With r2SCAN, we obtain for a neutral Li interstitial in GaAlS3 in Pnma (40-atom cell, from the pure elements) a defect formation enthalpy ΔHf of -0.29 eV.
Calculations on the C_i^{×} defect in tantalum tungsten molybdenum silicide TaW2MoSi8 in No. 12 (36 atoms per supercell, pure elements as reference) with r2SCAN yield a defect formation enthalpy ΔHf of 3.90 eV.
With r2SCAN, we obtain for the Ru_Rh^{×} defect (site 2 of 2) in Ru2Rh3CoAl6 intermetallic in No. 139 (24 atoms per supercell, pure elements as reference) a defect formation enthalpy ΔHf of 0.81 eV.
Calculations on a neutral Ge vacancy (4-fold site) in Ba2Cu4SnGe3 in P-4m2 (30-atom cell, from the pure elements) with r2SCAN+SOC (remark: doubtful: it includes the strain energy of another functional's geometry) yield a defect formation enthalpy ΔHf of 0.77 eV.
With PBEsol, we obtain for the Zn_Sn^{×} defect in beryllium zinc tin arsenide BeZnSn2As4 in No. 121 (32 atoms per supercell, pure elements as reference) a defect formation enthalpy ΔHf of 1.01 eV.
Calculations on the Vac_Y^{×} defect (15-fold site) in yttrium aluminum nitride Y3AlN in No. 63 (30 atoms per supercell, pure elements as reference) with MS-PBEl (remark: doubtful: it includes the strain energy of another functional's geometry) yield a defect formation enthalpy ΔHf of 2.72 eV.
Calculations on a neutral Si vacancy (next to 1 Co, 3 Ni and 6 Si) in Ti2CoNi2Si10 in R-3m (45-atom cell, from the pure elements) with HSE06 (remark: doubtful: it includes the strain energy of another functional's geometry) yield a defect formation enthalpy ΔHf of 1.77 eV.
Calculations on the Bi_Zr^{×} defect (site 1 of 2) in zirconium nickel bismuth antimonide Zr3Ni4Bi2Sb2 in No. 42 (33 atoms per supercell, pure elements as reference) with PET-OMat-S (machine-learned potential) yield a defect formation enthalpy ΔHf of 2.84 eV.
With PET-OMat-S (machine-learned potential), we obtain for the Sb_Al^{×} defect (site 2 of 2) in Ga4Al2AsSb5 in No. 1 (36 atoms per supercell, pure elements as reference) a defect formation enthalpy ΔHf of 1.60 eV.
Calculations on the Vac_Ta^{×} defect in barium tantalum oxide Ba3Ta2O7 in No. 139 (24 atoms per supercell, pure elements as reference) with MACE-MPA-0 (machine-learned potential) yield a defect formation enthalpy ΔHf of 3.14 eV.
Calculations on the Sr_Ca^{×} defect in Sr2CaCu2 intermetallic in No. 127 (30 atoms per supercell, pure elements as reference) with PBEsol yield a defect formation enthalpy ΔHf of 0.14 eV.
With SCAN+rVV10, we obtain for the Vac_Sr^{×} defect in strontium lanthanum hafnium oxide SrLa2HfO6 in No. 146 (40 atoms per supercell, pure elements as reference) (remark: doubtful: it includes the strain energy of another functional's geometry) a defect formation enthalpy ΔHf of 9.11 eV.
Calculations on the Sr_Ca^{×} defect (next to 4 Ba, 6 Ca and 2 Sr) in Ba3Sr3Ca8 intermetallic in No. 2 (28 atoms per supercell, pure elements as reference) with LDA (remark: doubtful: it includes the strain energy of another functional's geometry) yield a defect formation enthalpy ΔHf of -0.18 eV.
Calculations on a neutral Sr vacancy in SrMg2PtIn in I4mm (25-atom cell, from the pure elements) with HSE06 (remark: doubtful: it includes the strain energy of another functional's geometry) yield a defect formation enthalpy ΔHf of 1.84 eV.
Calculations on the Vac_Si^{×} defect (9-fold site) in zirconium ruthenium silicide Zr3Ru2Si4 in No. 12 (27 atoms per supercell, pure elements as reference) with PET-OMAD-S (machine-learned potential) yield a defect formation enthalpy ΔHf of 3.52 eV.
With PET-OMat-S (machine-learned potential), we obtain for the Vac_Zn^{×} defect (next to 4 Se) in BeZn2Se2Te in No. 156 (24 atoms per supercell, pure elements as reference) a defect formation enthalpy ΔHf of 2.99 eV.
With PBEsol, we obtain for a neutral Cu vacancy in CaRhCu4 in F-43m (24-atom cell, from the pure elements) a defect formation enthalpy ΔHf of 1.08 eV.
With PBEsol, we obtain for the Vac_Rh^{×} defect in MgRhPdGa intermetallic in No. 216 (32 atoms per supercell, pure elements as reference) a defect formation enthalpy ΔHf of 1.07 eV.
With HSE06, we obtain for the Sb_i^{×} defect in CdSnAsSb in No. 24 (32 atoms per supercell, pure elements as reference) (remark: doubtful: it includes the strain energy of another functional's geometry) a defect formation enthalpy ΔHf of 2.89 eV.
Calculations on the Cu_i^{×} defect in scandium copper gallium oxide ScCu4Ga3O8 in No. 10 (32 atoms per supercell, pure elements as reference) with BLYP (remark: doubtful: it includes the strain energy of another functional's geometry) yield a defect formation enthalpy ΔHf of 4.16 eV.
With HSE06, we obtain for the Vac_Ti^{×} defect in a sheet of zirconium titanium selenide ZrTi2Se6 (27 atoms per supercell, pure elements as reference) (remark: doubtful: it includes the strain energy of another functional's geometry) a defect formation enthalpy ΔHf of 5.42 eV.
Calculations on the Vac_Zr^{×} defect in zirconium ruthenium germanide Zr2RuGe2 in No. 127 (30 atoms per supercell, pure elements as reference) with PET-MAD-S 1.6 (machine-learned potential) yield a defect formation enthalpy ΔHf of 2.64 eV.
With vdW-DF2, we obtain for the Vac_Se^{×} defect in sodium niobium selenide Na3NbSe4 in No. 217 (32 atoms per supercell, pure elements as reference) (remark: doubtful: it includes the strain energy of another functional's geometry) a defect formation enthalpy ΔHf of 3.31 eV.
Calculations on the Vac_Ba^{×} defect in Ba2Ag3InAl4 intermetallic in No. 115 (30 atoms per supercell, pure elements as reference) with PBEsol yield a defect formation enthalpy ΔHf of 3.29 eV.